First-principles data

Formula; Symmetry; Method; Result
LiCoN; Pnma; a learned potential, on a structure that the potential relaxed and DFT didn't; "mean atomic volume of the structure optimised with a machine-learned potential and not with DFT 9.88 Å³/atom; energy of formation ΔEf from a machine-learned interatomic potential at the geometry optimized with that potential rather than DFT -0.221 eV/atom; machine-learned force field energy above the hull of competing phases (MLFF-optimised geometry, not optimised by DFT) 6 meV/atom"
In₄PtY; Cmcm, orthorhombic; r2SCAN meta-GGA; bulk modulus 83 GPa